Calculated properties

Within the Boltzmann equation for a metal (on r2SCAN's electron-phonon coupling, with PBEsol's spin-orbit correction), Hf6N (space group P-31m, no. 162) is found to have a mean free path of electrons at 300 K in r2SCAN, with any correction for spin-orbit coupling of 3.3 nm, a phonon-limited resistivity at 300 K of 88.13 μΩ cm, a resistivity at 300 K of a square wire 8 nm wide in r2SCAN, with any correction for spin-orbit coupling of 73.5 μΩ cm, a Drude lifetime of the electrons at 300 K in r2SCAN, with any correction for spin-orbit coupling of 10.3 fs, a ratio of the highest to the lowest resistivity by direction in r2SCAN, with any correction for spin-orbit coupling of 1.98 and a phonon-limited resistivity at 300 K along the best direction in r2SCAN, with any correction for spin-orbit coupling of 59.04 μΩ cm.